Calculated properties

rev-vdW-DF2 predicts that subsurface interstitial N under the Si-terminated NbSi2(10-12) surface (the most weakly bound atom of an adsorbed layer of 4.9 N atoms/nm² (5 per cell), with the others left on the surface, most stable site 2.15 to 4.3 Å deep) has a vibrational frequency of N in the fixed host (lowest of three modes) of 345 cm⁻¹, a vibrational frequency of N in the fixed host (middle of three modes) of 620 cm⁻¹ and a vibrational frequency of N in the fixed host (highest of three modes) of 794 cm⁻¹.